DFT results

We ran DFT (r2SCAN) on AuNa3Te2 [I4132, no. 214] (uniaxial strain ε = +2.4% along [111]) and found that its mean electron mass is 0.27 m_e. When wurtzite cadmium(II) telluride (under +3% shear between [0001] and [11-20]) is calculated with SCAN+rVV10, the mean electron mass is 0.08 m_e. In the lab, unstrained CdTe (zincblende, F-43m) shows an electron mass of 0.1 m_e (300 K). When Ag4Cd2SiGeS8 [Pm] is calculated with DFT (PBEsol), the mean electron mass is 0.15 m_e. When CsRbLi2Br4 [Imm2] (+3.6% shear strain between [100] and [010]) is calculated with DFT (PBEsol), the mean electron mass is 0.37 m_e. We ran DFT (r2SCAN) on LuAlH6 [R-3m] (at 4 GPa) and found that its mean electron mass is 0.29 m_e. We ran hybrid DFT (HSE06) on Mg2ZrPbO6 [R3] and found that its mean electron mass is 0.57 m_e. We ran DFT (PBEsol) on NiLuLiGe [F-43m, no. 216] (at the lattice parameters of LiLuNiSi) and found that its mean electron mass is 0.59 m_e. We ran TM on AgGeSeF [P4/nmm, no. 129] (remark: doubtful: the cell isn't fully relaxed) and found that its mean electron mass is 0.32 m_e. When Mg3Cd3Se5Te [P3m1] is calculated with mBJ, the mean electron mass is 0.22 m_e. We ran DFT (PBEsol) on Sr2Bi2O7 [C2/m] and found that its mean electron mass is 0.44 m_e. When barium metaphosphate [C2/c, no. 15] is calculated with DFT (r2SCAN), the mean electron mass is 0.54 m_e. We ran DFT-LDA on Ag4Cl2IBr [Aem2, no. 39] and found that its mean electron mass is 0.22 m_e. We ran DFT (r2SCAN) on InAlP2 [P-4m2] (at 2 GPa) and found that its mean electron mass is 0.34 m_e. We ran DFT (PBEsol) on IrZnCsCl6 [P312, no. 149] (remark: doubtful) and found that its mean electron mass is 4.15 m_e. When calcium astatide [P-3m1, no. 164] (ε_biax = +3% in the (0001) plane, all other strains zero) is calculated with r²SCAN+rVV10, the mean electron mass is 0.22 m_e. We ran HSE06+D3 on 1T-PtS2 [P-3m1] (+2% biaxial strain in the (10-10) plane) and found that its mean electron mass is 0.33 m_e. When dicopper oxide [Pn-3m, no. 224] is calculated with hybrid DFT (HSE06), the mean electron mass is 0.84 m_e. When Cu2O (Pn-3m) is measured, the electron mass is 1 m_e. When C6H5I2N [P212121] is calculated with r²SCAN+D3(BJ)-ATM, the mean electron mass is 1.90 m_e. When Ga2Mg2O5 [P63/mmc, no. 194] is calculated with TASK, the mean electron mass is 0.33 m_e. When Sc2LuLa3O9 [P3m1, no. 156] (-2% biaxial strain parallel to (0001)) is calculated with DFT (PBEsol), the mean electron mass is 1.76 m_e. We ran hybrid DFT (HSE06) on RaCaScSbO6 [F-43m] and found that its mean electron mass is 0.37 m_e. We ran rVV10 on C14H12Ag2F6N4O4 [P-1] (remark: doubtful) and found that its mean electron mass is 5.14 m_e. When BiPb2TaO6 [I4/m] is calculated with DFT (PBEsol), the mean electron mass is 0.39 m_e. When Sb2STe2 [Cm, no. 8] is calculated with rev-vdW-DF2, the mean electron mass is 0.27 m_e. We ran DFT (PBEsol) on LaAgTiO4 [P4/nmm] and found that its mean electron mass is 0.64 m_e. When C16H8Se3 [P212121, no. 19] (at the lattice parameters of C16H8S3) is calculated with r²SCAN+D3(BJ), the mean electron mass is 2.61 m_e. When Li2ThBi2 [P-3m1] (at 2 GPa) is calculated with TM, the mean electron mass is 0.29 m_e. When SeOH2 [Pca21] (at 6 GPa) is calculated with HSE06+D3, the mean electron mass is 0.35 m_e. We ran hybrid DFT (HSE06) on HfCo2NiO6 [R3, no. 146] (+1.6% biaxial strain parallel to (0001)) and found that its mean electron mass is 1.37 m_e. We ran r²SCAN+SOC on C4H7BrClNS2 [Cc, no. 9] (remark: doubtful) and found that its mean electron mass is 6.84 m_e. When Sr3NbN3 [Cmcm] is calculated with hybrid DFT (HSE06), the mean electron mass is 0.74 m_e. When ZrCa2O4 [I4/mmm, no. 139] is calculated with vdW-DF (remark: doubtful), the mean electron mass is 0.57 m_e.